Task: estimate the r2SCAN+U result for NpNiCeO6 (P-31c).
Answer: local magnetic moment on Ce 0.07 μ_B, local magnetic moment on Ni 1.67 μ_B, local magnetic moment on Np -1.07 μ_B and local magnetic moment on O 0.08 μ_B

Q: What does HSE06 give for In2SrF6 (C2/c)?
A: The calculated band gap is 3.85 eV.

Q: What does r²SCAN give for KNaEuTaO5 (P4/nmm)?
A: The Bader partial charge averaged over K sites is 0.85 e, the Bader partial charge averaged over Na sites is 0.87 e, the Bader partial charge averaged over Eu sites is 2.10 e, the Bader partial charge averaged over Ta sites is 2.83 e and the Bader partial charge averaged over O sites is -1.33 e.

Task: estimate the r²SCAN result for Zr4EuCa3O12 (Pm).
Answer: electron m* at 7° relative to [10−1] 0.81 m_0, m_e* along b 0.83 m_0 and electron m* at 9° relative to [101] 1.7 m_0

Q: What does HSE06 give for ordered Rb0.5Li0.5BiMo2O8 (C2/c)?
A: The calculated direct gap E_g^dir is 3.97 eV, the calculated band-gap energy (incl. SOC) is 3.67 eV and the calculated smallest direct gap including spin–orbit coupling (SOC) is 3.67 eV.

Q: What does r²SCAN give for MoPaSc2O8 (Cmmm)?
A: The largest sphere-integrated spin magnetisation is 0.47 μ_B.

Q: What does r²SCAN give for W2AmRbO8 (C2/c)?
A: The mean Bader atomic volume of rubidium is 23.3 Å³, the mean Bader atomic volume of americium is 17.1 Å³, the mean Bader atomic volume of tungsten is 9.2 Å³ and the mean Bader atomic volume of oxygen is 13.5 Å³.

Q: What does r²SCAN give for ordered Zr0.5Ti0.5IrAs (Pm)?
A: The occupation n_4s per As atom is 1.6, the occupied As 4s band center relative to the valence band maximum is -11.73 eV, the occupation n_4p per As atom is 3.7 and the occupied As 4p band center relative to the valence band maximum is -3.93 eV.